Simulation summary

Calculations on interstitial O at the (103)[010] symmetric tilt grain boundary in C11b MoSi2 (most stable interstitial site, one solute atom per 0.99 nm²) with r²SCAN (remark: not checked against measurements) yield an energy change on segregation from an interstitial site in bulk MoSi2 (negative if energetically favourable) of -1.35 eV.